compound, space group, case, experiment, theory, remark, result
Cd6LiNa11Ge6S24, P1, -, -, r2SCAN+rVV10, -, magnetization M 0.00 μ_B/atom
MnPoO3, R-3, -, -, r2SCAN+U, -, formation enthalpy -1.43 eV atom⁻¹
FeRu2B, P63/mmc, -, -, r2SCAN, -, formation enthalpy -0.07 eV atom⁻¹
CoSn2Si2, P-3, -, -, r2SCAN, -, magnetization M 0.00 μ_B/atom
cuspidine-type Al2Nd4O9, -, -, -, G0W0@r2SCAN, 4f levels left out, minimum over k of E_c(k) − E_v(k) in r2SCAN-based G0W0 6.26 eV; r2SCAN-based G0W0 direct–fundamental gap difference 0.00 eV
V2Ga2S5, R-3m, -, -, r2SCAN, -, largest atomic magnetic moment 2.30 μ_B; spontaneous magnetization 0.00 T; magnetic energy difference ΔE = E_other − E_FM (lowest-energy other order) -118 meV per magnetic atom
cubic perovskite strontium chromite, -, face: (0 0 1), -, the study of a magnetic slab (r2SCAN), -, increase in the most magnetic element's local moment at the surface -0.31 μ_B
TiZr2N2, C2/m, -, -, r2SCAN, -, volume 13.5 Å³ per atom
NiCo3Fe4, P2/m, -, -, r2SCAN, -, rigidity modulus 101 GPa; modulus of elasticity 259 GPa
MoNb2O7, C2/c, -, -, HSE06+D3, the magnetic order is undecided, largest atomic magnetic moment 1.11 μ_B; spontaneous magnetization 0.20 T; magnetic energy difference ΔE = E_other − E_FM (lowest-energy other order) 0.0 meV per magnetic atom
VSr3Sb3, C2/m, -, -, r2SCAN, -, ρ_calc 4.53 g/cm^3; formation energy with respect to competing phases 82 meV atom⁻¹; cohesive energy per atom 3.48 eV atom⁻¹; density of states at the Fermi level 0.28 per eV per atom
MoRbO2, R-3m, -, -, r2SCAN+U, -, volume 14.8 Å³ per atom
RuCaSb2Te6, P2/m, -, -, r2SCAN, -, formation enthalpy -0.52 eV atom⁻¹
Ca3Al2Si3O12, Ia-3d, -, "formation enthalpy -6646 kJ/mol, or -3.444 eV/atom (grossularite, 298 K)", r2SCAN, -, formation enthalpy -3.31 eV atom⁻¹
ZnHfWO6, R3, -, -, r2SCANh, -, formation enthalpy -2.61 eV atom⁻¹
IrPt2O6, Pmn2_1, -, -, r2SCAN, -, magnetization M 0.00 μ_B/atom
Sn4Pb2SrBa2, C2/m, -, -, HSE06 with spin-orbit coupling, -, "HSE06+SOC band gap 0.00 eV; E_inv (HSE06, negative for inverted bands) -1.86 eV"
InMn2Cs2AsF6, C222_1, -, -, r2SCANh, -, volume 18.1 Å³ per atom
Sc3CuO6, P-31m, -, -, r2SCAN, -, ρ_calc 4.03 g/cm^3; formation energy with respect to competing phases 173 meV atom⁻¹; cohesive energy per atom 6.18 eV atom⁻¹
Mn2LiN3, R-3m, -, -, r2SCAN, -, ρ_calc 4.34 g/cm^3; formation energy with respect to competing phases 199 meV atom⁻¹; cohesive energy per atom 4.09 eV atom⁻¹; density of states at the Fermi level 0.27 per eV per atom
WTiO4, P2_1/m, -, -, r2SCAN, -, magnetization M 0.00 μ_B/atom
AlRbSiTe4, I222, (130)-oriented surface, -, r2SCAN, -, surface energy γ 0.16 J/m2
Hf2FeC2, I4/mmm, -, -, r2SCAN, -, ρ_calc 11.27 g/cm^3; formation energy with respect to competing phases 144 meV atom⁻¹; cohesive energy per atom 7.25 eV atom⁻¹; density of states at the Fermi level 0.31 per eV per atom
Hf2AgBO6, P2_1/c, -, -, r2SCAN, -, magnetization M 0.00 μ_B/atom